DFT results

As2SeTe2 (space group C2/m)
functional: PBE+D3(BJ)
volume: 25.6 Å³ per atom

trigonal ordered HfS$_{0.5}$Se$_{1.5}$ (space group No. 156), +2.4% strain applied along the [11$\bar{2}$0] axis
functional: DFT (LDA)
remark: doubtful: the gap is so narrow that the bands may be inverted
mean electron mass: 0.43 electron masses

ScInGa2O6 (space group P-3m1)
functional: DFT (PBE)
bulk modulus: 173 GPa

ReWSe4, isolated sheet, at the lattice parameters of WReS4
functional: DFT (PBEsol)
density of states within about 0.2 eV of the Fermi level: 0.360 states/eV per atom